* orthorhombic cadmium silicon phosphide (CdSiP2) [Pna21, no. 33]: r2SCAN+rVV10 (remark: without LO-TO splitting) ω_max(Γ) 495 cm^-1
* SrIrN [P4/mmm]: rev-vdW-DF2 enthalpy of formation -0.70 eV per atom
* Li3AlP2 [P-4m2]: r2SCAN+rVV10 magnetic moment per atom 0.00 μB/atom
* orthorhombic BiLaS2I2 [Pmm2, no. 25]: r2SCAN+D4 conduction-band density of states effective mass 1.48 m₀, smallest splitting between the lowest and next conduction bands near the conduction band minimum 0.94 eV, electron effective mass in the lightest direction 0.11 m₀, splitting between the lowest and next conduction bands at the conduction band minimum 1.16 eV, hole density-of-states effective mass 1.53 m₀, minimum splitting between the top two valence bands near the VBM 0.15 eV
* hexagonal Au5Rb [P6/mmm, no. 191]: DFT-r2SCAN calculated density 13.48 g cm⁻³, energy above the lowest-energy combination of other phases -43 meV per atom, cohesion energy 3.19 eV per atom, total density of states (TDOS) at E_F 0.22 per eV per atom
* orthorhombic SnInSBr [Pmn21, no. 31]: DFT-HSE06 computed smallest direct gap 1.47 eV
* PtO2 [Pnma]: G0W0 from r2SCAN minimum direct band gap E_g (G0W0 on r2SCAN) 2.18 eV, difference between the direct and fundamental band gaps (G0W0 from r2SCAN) 0.23 eV
* cubic TlLa3O [Pm-3m, no. 221]: linear response in PBEsol electron-phonon coupling strength 0.35